compound, system, functional, remark, result
displacement of 2 H2O from aqueous [Bi(H2O)8]³⁺ by one C5H7O2⁻ anion to form [Bi(C5H7O2)(H2O)6]²⁺, "ligand, in any protonation state: acetylacetonate", PBE0-D3(BJ)/SMD//B3LYP-D4 with no outer waters, the same calculation in ωB97M-V/SMD missed its lab check; the method's mean absolute error on like measurements is 8.8 log units, log10 K_assoc at T = 25 °C 18.5
aqueous equilibrium [Fe(H2O)6]³⁺ + P2O7⁴⁻ ⇌ [Fe(HP2O7)(OH)(H2O)3]⁻ + 2 H2O, "ligand, in any protonation state: pyrophosphate", ωB97M-V/SMD//B3LYP-D4 with 12 explicit outer waters, this method missed its lab check; the method's mean absolute error on like measurements is 1.8 log units, log10 K_assoc at T = 25 °C 15.8; standard Gibbs free energy change for the reaction at 25 °C -90.1 kJ mol⁻¹
[Ru(H2O)6]²⁺ + C2H3O2⁻ = [Ru(C2H3O2)(H2O)5]⁺ + H2O (aqueous), "ligand, in any protonation state: acetate", ωB97M-V/C-PCM//B3LYP-D4 with no outer waters, the same calculation in ωB97M-V/SMD missed its lab check, log10 K_assoc at T = 25 °C 13.0
the aqueous equilibrium [IrCl3(H2O)3] + Cl⁻ ⇌ [IrCl4(H2O)2]⁻ + H2O, -, ωB97M-V/SMD//B3LYP-D4 with 12 explicit outer waters plus a DLPNO-CCSD(T) correction found without them, the same calculation in ωB97M-V/SMD missed its lab check; the method's mean absolute error on like measurements is 2.3 log units, log10 K_assoc at T = 25 °C 1.2